HSE06 on r2SCAN+rVV10 geometries gives tetragonal (P42/nmc) HfO2 with La on 12.5% of the cation sites and Ta on 12.5% of the cation sites (stress-free, one quasi-random Hf24La4Ta4O64 cell) (remark: not checked against measurements; the tetragonal cell is distorted, and is tetragonal only on average) a calculated bandgap (counting any defect levels) of 5.34 eV.

rev-vdW-DF2 predicts that the reaction Mo(CH2CHCH2)(Cp)* → Mo(Cp)* + CH2CHCH2* on Mo(321) (remark: this method puts whole depositions too far uphill) has a reaction energy with each species adsorbed separately of -0.09 eV.

ωB97M-V//ωB97X-D3(BJ) predicts that the gas-phase ion-pair formation e⁻ + NEt2 → NEt⁺ (rearranged) + C2H5⁻ + e⁻ (parent molecule: diethylaminyl radical) (remark: not checked against measurements) has a thermodynamic threshold energy at 0 K of 10.27 eV.

HSE06 hybrid DFT gives a N vacancy (V_N) in cubic boron nitride (charge +2, spin 1/2, about Td symmetry, nucleus: N with 4 B at 1.49 to 1.61 Å, 1.49 Å from the atom with the most spin, mean of 12 alike) an isotropic part of the nitrogen-14 hyperfine tensor of -0.25 MHz, a ¹⁴N dipolar HFCC A_dip (A∥ = A_iso + 2A_dip) of 0.95 MHz, an e²Qq/h (¹⁴N) of -0.53 MHz, a η_EFG of 0.34, a Voronoi spin population of the atom of 0.013 electrons and a p contribution to the site's PAW-sphere spin magnetisation of 0.006 electrons.

r2SCAN+rVV10 gives Al₀.₇₅Sc₀.₂₅N, layered hexagonal, buckling suppressed by constraint, cation-site dopants Ca (4.17%) and Zr (4.17%) (zero stress, one Al₃₂Sc₁₂Zr₂Ca₂N₄₈ special quasirandom structure (SQS)) an average Bader charge of Al of 2.51 e, an average Bader charge of Zr of 2.31 e, an average Bader charge of Sc of 1.88 e, an average Bader charge of Ca of 1.39 e and an average Bader charge of N of -2.30 e.

DFT (PBEsol) predicts that cleavage fracture on a (0001) plane decorated with Si_Co substitutional defects in hexagonal cobalt metal (space group P6₃/mmc) (1 Si per 4 primitive in-plane unit cells (planar density 4.78 × 10¹⁴ cm⁻²), electrically neutral cell, cleaved between layers initially 1.98 Å apart, Si on the relaxed fracture surface) has a partial charge on silicon from Bader analysis of 0.15 e, a shortest Si-Co interatomic distance of 2.456 Å, a height of silicon relative to the outermost substrate atom of 0.05 Å and an atomic magnetic moment of silicon of 0.06 μB.

r2SCAN meta-GGA predicts that monoclinic (P21/c) ZrO2 with N on 1.56% of the anion sites and F on 1.56% of the anion sites (Zr₃₂O₆₂NF cell at its equilibrium lattice parameters) (remark: not checked against measurements) has a min(a_pc, b_pc, c_pc) of 5.164 Å, a b_pc (a_pc ≤ b_pc ≤ c_pc) of 5.220 Å and a max(a_pc, b_pc, c_pc) of 5.340 Å.

r2SCAN-D4//ωB97X-D3(BJ) predicts that the gas-phase dissociative electron attachment e⁻ + Ti(OEt) → Ti⁻ + OEt (remark: not checked against measurements; a ground state's spin is unsure; a structure keeps a stray imaginary mode) has a thermodynamic threshold energy at 0 K of 3.68 eV.

LAK with a full core hole on r2SCAN geometries gives an O atom (neighbours Ga at 1.81 Å (which has 4 O), Zn at 1.94 Å (4 O), Ga at 1.98 Å (4 O); 2.94 Å from the defect) at an O vacancy (charge 0; the missing O was bonded to 1 In, 1 Ga and 2 Zn; nearest metals Ga at 1.6 Å, Zn at 1.7 Å, In at 2.4 Å, Zn at 2.6 Å and Zn at 3.3 Å) in a-In–Ga–Zn–O with cation ratio In:Ga:Zn = 1:1:4 (remark: such values missed their lab check; a learned potential made the glass) a defect-induced shift of the same atom's O K-edge onset of -0.56 eV and an E_centroid(with defect) − E_centroid(without defect) for the same atom's O K-edge absorption of -0.08 eV.

r2SCAN+rVV10 predicts that FE ZrO₂(001) (Pca2_1) between Ni-terminated NiSi₂(001) plates with no voltage across them (8 cation planes thick, fluorite-type NiSi2 strained to fit the film, abrupt single-domain model, polarization counted from cubic fluorite, planes counted from the interface that the polarization points away from) (remark: not checked against measurements; the electrode is strained by up to 5.8%) has a Bader charge averaged over the cations in cation plane 1 of 2.62 e, a Bader charge averaged over the cations in cation plane 2 of 2.68 e, a Bader charge averaged over the cations in cation plane 3 of 2.68 e, a Bader charge averaged over the cations in cation plane 4 of 2.68 e, a Bader charge averaged over the cations in cation plane 5 of 2.68 e and a Bader charge averaged over the cations in cation plane 6 of 2.69 e.

ωB97M-V//ωB97X-D3(BJ) predicts that gaseous SnCl3(NHMe2) (name: trichloro(dimethylamine)tin) (remark: not checked against measurements) has an ionization energy (adiabatic) of 6.68 eV.

RPBE//rev-vdW-DF2 gives C₂H₅* dissociation to C₂H₄* + H* at the (111) surface of copper a forward barrier E_a,fwd, referenced to the adsorbed reactant of 0.87 eV.